First-principles data

Calculations on Sn substituting for Rh at the unstable stacking fault for 1/6[11-2] slip on (111) in Rh (Fm-3m) with PBEsol on r2SCAN geometries (remark: not checked against measurements) yield an E_seg at the site nearest the fault plane, negative for binding of -0.194 eV.
Calculations on a-Ga-Zn-O (Ga:Zn = 5:1) containing an O_i defect (at a site where it rests at charge 0 as a peroxide ion, with O bonded to Ga at 1.94 Å, Ga at 2.27 Å, and O bonded to Ga at 1.92 Å, Zn at 2.25 Å, Ga at 2.32 Å) with HSE06 (remark: a learned potential made the glass; not checked against measurements, and a related check on crystals missed; the RPA puts such levels lower in energy; one site in one model) yield a (2-/0) charge transition level below the CBM of 1.86 eV.